rev-vdW-DF2 gives atomic F on the Mo/Si-terminated tetragonal MoSi2(110) surface (the most weakly bound atom of an adsorbed layer of 5.6 F atoms/nm² (3 per cell), with the others left on the surface, most stable site) a F vibrational frequency (lowest of three modes, frozen lattice) of 92 1/cm, a middle of the three vibrational frequencies of F (host atoms fixed) of 101 1/cm and a F vibrational frequency (highest of three modes, frozen lattice) of 546 1/cm. rev-vdW-DF2 gives atomic fluorine incorporated interstitially just below the Si-terminated (110) facet of Mo$_{3}$Si (F coverage 10.3 atoms/nm² (7 per cell), most weakly bound atom at its most stable site 2.15–4.3 Å below the surface, the rest staying adsorbed) a F vibrational frequency (lowest of three modes, frozen lattice) of 329 1/cm, a middle of the three vibrational frequencies of F (host atoms fixed) of 419 1/cm and a F vibrational frequency (highest of three modes, frozen lattice) of 460 1/cm. rev-vdW-DF2 predicts that atomic fluorine incorporated interstitially just below the Si-terminated (011) facet of IrSi (axes b < a < c, F adlayer of 5.1 atoms/nm² (4 per cell), minimum-energy site ≤ 2.15 Å deep for the most weakly bound atom, with the rest left on the surface) (remark: a host atom moved far off its site) has a F vibrational frequency (lowest of three modes, frozen lattice) of 134 1/cm, a middle of the three vibrational frequencies of F (host atoms fixed) of 198 1/cm and a F vibrational frequency (highest of three modes, frozen lattice) of 366 1/cm. rev-vdW-DF2 gives atomic F on the Si/Ti-terminated C54-TiSi2(131) surface (axes a < b < c, the most weakly bound atom of an adsorbed layer of 9.5 F atoms/nm² (7 per cell), with the others left on the surface, most stable site) (remark: metastable, as a structure with a displaced host atom lies lower) a F vibrational frequency (lowest of three modes, frozen lattice) of 116 1/cm, a middle of the three vibrational frequencies of F (host atoms fixed) of 187 1/cm and a F vibrational frequency (highest of three modes, frozen lattice) of 611 1/cm. rev-vdW-DF2 predicts that the TS geometry for migration of atomic fluorine into the TaSi$_{2}$(10-12) surface terminated by Si (F coverage 9.8 nm⁻² (10 per cell), least strongly bound atom between its lowest-energy surface and subsurface (depth ≤ 2.15 Å) sites, others stay on the surface) (remark: the layer reconstructs the surface, and other reconstructions may be lower; the saddle leads to a state with another adatom moved) has a wavenumber ν̃ of the lower of two localised F modes across the path in a static lattice of 229 1/cm and a higher of the two F vibrational frequencies perpendicular to the path (host atoms fixed) of 533 1/cm. r²SCAN predicts that an additional F atom in a-Ru$_{72}$B$_{28}$ (in one cell, at the highest saddle of the easiest endless path, with nearby atoms B 1.89, Ru 2.11, Ru 2.22, Ru 2.27, Ru 2.28 Å away) (remark: a learned potential made the glass; no mode is imaginary here, as the unstable one also moves the host) has a F vibrational frequency (frozen host, lowest of three modes) of 131 1/cm, a F vibrational frequency (host atoms fixed, middle of three modes) of 223 1/cm and a F vibrational frequency (frozen host, highest of three modes) of 315 1/cm.